Simulation summary

DFT-PBEsol gives L1₁-ordered CuPt a mean Fermi velocity ⟨vF⟩ of 7.505 10⁵ m/s, a Drude plasma energy ħω_p averaged over directions of 7.016 eV, a free-carrier plasma energy in the ab plane of 7.855 eV, a free-carrier plasma energy in the c direction of 4.926 eV, a mean ρ0 × λ over crystal directions of 8.252 10⁻¹⁶ Ω m² and a ρ0λ within the basal plane of 6.727 10⁻¹⁶ Ω m².
rSCAN predicts that NaCu2 [P6/mmm] (remark: doubtful) has a mean Fermi velocity ⟨vF⟩ of 10.28 10⁵ m/s.
rSCAN gives merenskyite (palladium ditelluride) (at 6 GPa) (remark: doubtful) a mean Fermi velocity ⟨vF⟩ of 6.881 10⁵ m/s.
DFT-PBE predicts that AuNiSnBi [P3m1] (remark: doubtful) has a mean Fermi velocity ⟨vF⟩ of 6.883 10⁵ m/s.
DFT-PBE gives Pb3Sn [C2/m] (remark: doubtful) a mean Fermi velocity ⟨vF⟩ of 11.50 10⁵ m/s.
DFT-PBE gives calcium disilicide [P-3m1] (at the lattice parameters of BaSi2) (remark: doubtful) a mean Fermi velocity ⟨vF⟩ of 5.671 10⁵ m/s.
rVV10 predicts that HfZrN2 [P-6m2] (remark: doubtful) has a mean Fermi velocity ⟨vF⟩ of 4.594 10⁵ m/s.
DFT-PBEsol gives AuCu3-type MgPd3 (remark: doubtful) a mean Fermi velocity ⟨vF⟩ of 3.430 10⁵ m/s.